First-principles data

## cubic Li2Te(111)/tetragonal La2O2Te(102) stack, lattice match 4
r²SCAN+rVV10 results
work of interfacial separation: 0.707 J/m^2
minimum distance across the interface d_min: 1.86 Å
interfacial dipole energy: 0.694 eV

## α-Al(100)/tetragonal AgLaOS(102) stack
r²SCAN+rVV10 results
remark: this method failed a lab check: work of separation
work of interfacial separation: 1.39 J/m^2

## C54 RuAl2(001)/cotunnite-type BaH2(001) stack
r²SCAN+rVV10 results
work of interfacial separation: 1.38 J/m^2
minimum distance across the interface d_min: 1.69 Å
interfacial dipole energy: 2.56 eV

## monoclinic SrGeO3(10-1)/monoclinic Zn3Mo2O9(10-2) stack, lattice match 2
r²SCAN+rVV10 results
work of interfacial separation: 0.725 J/m^2
minimum distance across the interface d_min: 1.89 Å
interfacial dipole energy: -0.192 eV